- ScGaAl2O6(10-10) in P-3m1, #164, 10.9 Å film: r2SCAN+rVV10 E_vac − E_VBM 6.26 eV
- MgScPd4Ga2 in R-3m, #166, neutral scandium-on-palladium antisite (Sc_Pd) (next to 4 Ga, 3 Mg and 1 Sc), 32-atom cell, from the pure elements: PET-OMAD-S (machine-learned potential) E_form 0.94 eV
- Na2TcI6 in R-3, #148, tellurium substituting for iodine (Te_I), 1 in 24: DFT-r2SCAN density of states N(E) averaged over approximately E_F ± 0.4 eV 0.730 states/eV per atom
- Zr4AlAs(101) in P4/mcc, #124, 4.2 Å film: DFT-r2SCAN surface energy per unit area 1.74 J/m²
- NaBaAgSnSe4 in I-4, #82: DFT-PBEsol m_h* (harmonic average over directions) 1.004 m_0
- pyrite-type magnesium dioxide, gold substituting for magnesium (Au_Mg), 1 in 16: DFT-HSE06 (remark: doubtful: it includes the strain energy of another functional's geometry) substitutional energy 8.21 eV
- La3Ti2N6(101) in I4/mmm, #139, 11.6 Å film: DFT-HSE06 calculated energy gap 0.00 eV
- ZnSnSiO5 in Amm2, neutral Sn vacancy, 48-atom cell: DD-RSH-CAM (remark: doubtful) calculated widest gap in the density of states around E_F 2.175 eV, calculated electronic gap between occupied and empty levels 2.175 eV, total magnetic moment per cell 2 μ_B, highest spin moment of any atom 0.714 μ_B
- BaCa2Zn2Ga2(11-20) in R-3m, #166, 11.4 Å film: r2SCAN+SOC vacuum work function 3.18 eV
- Pb3Sn2S5(100) in C2/m, #12, 10.6 Å film: DFT-HSE06 E_vac − E_VBM 5.22 eV
- Na2ThAg2Se4(001) in C2/m, #12, 6.9 Å film: DFT-HSE06 mean nearest-neighbour distance 2.767 Å, slab thickness between the outermost nuclei 4.866 Å, shortest interatomic contact 2.629 Å
- ordered In0.2Ga0.8As0.2Sb0.8 in Cm, #8: DFT-PBEsol average volume per atom 28.4 A^3/atom
- BaCu2Si in P6_3/mmc, #194: r2SCAN+SOC calculated energy gap 0.00 eV
- Ag3TaSSe3 in R3m, #160, lead substituting for silver (Pb_Ag), 1 in 12: DFT-r2SCAN calculated widest gap in the density of states around E_F 1.296 eV, calculated electronic gap between occupied and empty levels 0.379 eV
- ZrCd in P4/nmm, (110) surface, 8.7 Å film: DFT-r2SCAN vacuum work function 3.69 eV
- InGa2B2Sb5 in R3m, #160: DFT-r2SCAN cell length a 4.138 Å, lattice constant c 51.83 Å, volumetric mass density 5.736 g cm⁻³, mean nearest-neighbour distance 2.456 Å, shortest interatomic contact 2.277 Å
- RbH4VO2F4 in C2/c, #15, neutral missing fluorine atom (Va_F) (site 1 of 2), 24-atom cell: DFT-PBEsol total magnetic moment per cell 5 μ_B, highest spin moment of any atom 2.011 μ_B
- Sc2ZrNi4Si4 in Immm, #71, lead substituting for silicon (Pb_Si) (6-fold site), 1 in 16: DFT-PBEsol substitutional energy 2.83 eV
- Ti2GaC MAX phase in P63/mmc, (11-20) surface, 7.6 Å film: AM05 density of states N(E) averaged over approximately E_F ± 0.2 eV 0.772 states/eV per atom
- Rb2AsSnH in P2_1/m, #11: DFT-HSE06 average volume per atom 32.1 A^3/atom
- Nb2MoSe2Te4 in P3m1, Cl substituting for Se (site 1 of 2), 1 in 8: rev-vdW-DF2 (remark: doubtful: the cells may differ in a second way, such as a distortion that only some of them made, so their differences needn't come from the stated change) density of states N(E) averaged over approximately E_F ± 0.4 eV 0.725 states/eV per atom
- TaSnS3Se in P3m1: r2SCAN+D3(BJ) cell length a 3.549 Å, lattice constant c 12.00 Å
- La2Pt3Zn2 in P21/m, Ga substituting for Zn, 1 in 8: DFT-HSE06 substitutional energy -0.42 eV
- CoO8Cl2 in R-3: rVV10 (remark: doubtful: differences from other cells or methods may come from unequal k-meshes, smearings or other settings) conduction-band effective mass 9.26 m_0
- Cs2HfCl4Br2(100) in C2/m, #12, 19.1 Å film: DFT-PBEsol conduction band minimum below the vacuum level 2.42 eV
- BaNiGe(001) in Cmce, #64, 15.4 Å film: r2SCAN+rVV10 vacuum work function 3.95 eV
- Ta2V3Mo in R-3m, #166: DFT-r2SCAN E_form -0.18 eV atom⁻¹
- TiWCo8Al2 in P3m1, #156, neutral titanium-on-cobalt antisite (Ti_Co) (site 2 of 4), 36-atom cell, from the pure elements: DFT-r2SCAN E_form -0.30 eV
- ordered BaAl4Se0.5S6.5 in P1, #1: DFT-HSE06 calculated widest gap in the density of states around E_F 3.995 eV, calculated electronic gap between occupied and empty levels 3.995 eV
- Sc6GeS5 in C2/m, #12, boron substituting for sulfur (B_S) (site 3 of 3), 1 in 20: DFT-HSE06 density of states N(E) averaged over approximately E_F ± 0.4 eV 0.312 states/eV per atom
- Sr2FeAlO6 in P4/mmm, #123: MS0 highest spin moment of any atom 2.568 μ_B
- RaGa2Br6 in R3, #146, 2D slab, 2 layers: HSE06+D3(BJ) calculated lowest direct band-gap energy E_dir 4.377 eV